a collision-limit estimate on PBE0-D3(BJ) run on gas-phase reaction WOF4(PH3) → WOF4 + PH3 (remark: not checked against measurements) finished: log10 of an upper bound on the high-pressure rate constant in s⁻¹ at 200 °C = 11.3, log10 of an upper bound on the high-pressure rate constant in s⁻¹ at 300 °C = 12.1, log10 of an upper bound on the high-pressure rate constant in s⁻¹ at 400 °C = 12.7